## amorphous InGaZnO4 with a low mass density of 5.53 g cm⁻³, In atom (neighbours O at 2.11, 2.19, 2.21 and 2.38 Å; H at 2.10 Å; nearest metal Ga at 3.03 Å; 1.94 Å from the defect) with the most spin in its sphere at an O vacancy holding one H (charge 0; as H on metal; the missing O was bonded to 2 In and 1 Ga; nearest metals In at 1.9 Å, Ga at 2.0 Å, In at 2.2 Å, Zn at 3.9 Å and Zn at 3.9 Å)
HSE06 on r2SCAN geometries results
remark: a learned potential made the glass; this form is never the stable one in HSE06
s-like net spin within the atom's PAW radius: 0.092 electrons
p contribution to the atom's net spin in its projector augmented-wave (PAW) sphere: 0.054 electrons
d contribution to the atomic spin moment inside the PAW sphere: 0.009 electrons

## amorphous In-Zn oxide (In:Zn = 1:2), Zn atom (bonded to 4 O; 2.29 Å from the defect) at an O vacancy holding two H (charge 0; as two H on metals; the missing O was bonded to 4 In; nearest metals In at 2.3 Å, In at 2.6 Å, In at 2.6 Å, In at 2.8 Å and Zn at 3.0 Å)
LAK on r2SCAN geometries results
remark: such values missed their lab check; a learned potential made the glass; the sign means little, as η is near 1
zinc-67 quadrupolar coupling C_Q: -24.4 MHz

## bcc W(110) under a thin melt-quenched TaN layer, layer of 44 atoms per nm², mean of 2 samples, 114 Å² surface cell
DFT (r2SCAN) results
remark: not checked against measurements; a learned potential made the layer
k∥-conserving fraction of electron reflection: 0.32
interband reflection probability of electrons: 0.39

## adsorbed Ru cluster of size n = 5 on Pt(111), lowest total energy among the structures sampled, no cluster-surface reaction
DFT (PBEsol) results
remark: the same calculation in r2SCAN+rVV10 missed its lab check
average adatom–adatom binding energy per atom of the cluster, isolated-adatom reference (positive = attractive): 0.96 eV
E_(N−1) + E1 − EN (adsorbed clusters and isolated adatom): 1.19 eV
formation energy per atom relative to the bulk metal: 1.54 eV
E_bind per atom, free-atom reference (positive = stable): 6.23 eV
fragmentation energy into adsorbed clusters of 3 and 2 atoms: 1.81 eV

## single Mo adatom on Ir-substituted Cu(111) (Ir in 1/4 of the top layer)
r2SCAN+rVV10 results
remark: this method missed its lab check on metal adatoms; the adatom is metastable, as it's lower once it enters or rearranges the surface; the added element's arrangement is assumed
adatom adsorption energy E_ads (gas-phase atom as zero, negative if bound): -3.383 eV

## β-Si3N4(0001) slab carrying 6.0 OH and 6.0 NH surface groups per nm², reaction O-H* + MoO2Br2 → O-MoOBr2(OH)*, 1.50 nm² periodic slab, gas held at 10 Pa
transition-state theory on rev-vdW-DF2//r2SCAN+rVV10 results
remark: this method missed its lab check on sticking probabilities; a lower path may exist; the slab has a lower form; with estimated vibrations
log10[k(250 °C)/s⁻¹] for the adsorbed precursor state reacting: 2.0

## α-Al2O3 (space group R-3c), interstitial Ir, charge -1, atom: Ir with 3 O at 1.99 to 2.41 Å and 3 Al at 2.20 to 2.29 Å, part of the defect
HSE06 ΔSCF on r2SCAN geometries results
remark: such values missed their lab check, which had only other elements; the frozen core may make Ir's shifts too large
ΔEB(Ir 4f) relative to Ir_Al (q = 0): -4.36 eV

## monoclinic HfO2 (space group P21/c), Sn on Hf's site, neutral, 1e20 defects/cm³
HSE06 (partly with r2SCAN force constants) + T-matrix and Boltzmann transport results
remark: the same calculation in r2SCAN missed its lab check; the host's anharmonic force constants fit less well than usual
mode-averaged phonon-defect scattering rate at ν = 1.5 THz: 1.8 ns⁻¹
mode-averaged phonon-defect scattering rate at ν = 2 THz: 6.8 ns⁻¹
mode-averaged phonon-defect scattering rate at ν = 3 THz: 16 ns⁻¹
mode-averaged phonon-defect scattering rate at ν = 4 THz: 22 ns⁻¹
mode-averaged phonon-defect scattering rate at ν = 6 THz: 25 ns⁻¹
mode-averaged phonon-defect scattering rate at ν = 8 THz: 36 ns⁻¹